Relaxed structures from a DFT study of the gas-phase reaction Ru(C2H5)Cp(CO)2 + SiCl(OSiH3)3 → Ru(C2H5)Cl(CO)2 + Si(OSiH3)3(cyclo[CHCHCHCHCH]); second reactant: a molecular model of a chloride, surface modeled: silica

They can include metastable forms and fragments. Learned potentials proposed many of the starting structures.

The reactants' complex (9 C, 1 Cl, 19 H, 5 O, 1 Ru and 4 Si atoms, singlet), relaxed in ωB97X-D3(BJ):
39
pbc="F F F"
Ru 1.406 -1.003 0.031
C 3.478 -1.004 -0.465
H 3.85 0.017 -0.646
H 4.01 -1.364 0.432
C 3.827 -1.878 -1.669
H 3.498 -2.921 -1.537
H 3.354 -1.507 -2.593
H 4.918 -1.901 -1.848
C 1.668 -3.151 0.691
H 2.638 -3.644 0.642
C 1.18 -2.39 1.788
H 1.683 -2.247 2.744
C -0.125 -1.894 1.431
H -0.773 -1.279 2.053
C -0.415 -2.331 0.117
H -1.325 -2.111 -0.439
C 0.705 -3.104 -0.356
H 0.781 -3.603 -1.321
C 1.107 -0.166 -1.602
O 0.902 0.32 -2.622
C 1.709 0.619 0.889
O 1.889 1.601 1.455
Si -1.186 1.895 2.904
H -2.427 2.145 3.68
H -0.453 3.167 2.711
H -0.345 0.907 3.62
O -1.595 1.238 1.449
Si -1.993 1.721 -0.035
Cl -0.535 2.963 -0.746
O -3.378 2.56 -0.027
Si -3.789 4.106 0.375
H -2.999 4.535 1.558
H -5.234 4.117 0.702
H -3.517 5.016 -0.763
O -2.145 0.436 -0.987
Si -2.509 0.115 -2.564
H -2.023 1.208 -3.437
H -3.981 -0.023 -2.7
H -1.858 -1.169 -2.918
